Computed values

With r²SCAN, we obtain for BaScIrO6 (P312) a ratio of bulk to shear moduli (K/G) of 2.77, a longitudinal speed of sound of 4.73 km/s, a transverse sound velocity of 2.34 km/s, an average sound velocity of 2.62 km/s, a Debye temp. of 312 K and a theoretical minimum κ_L of 0.84 W/m-K.
With r²SCAN, we obtain for BaPd4Ag8 (I4/mmm, #139) a Drude plasma frequency of 4.78 eV, a r.m.s. Fermi speed of 7.70 ×10⁵ m/s, a figure of merit ρ_0λ of 17.2 ×10⁻¹⁶ Ω m², a minimum unscreened plasma frequency of 4.69 eV, an ω_p,max of 4.82 eV and a ρ_0λ along the best axis of 17.1 ×10⁻¹⁶ Ω m².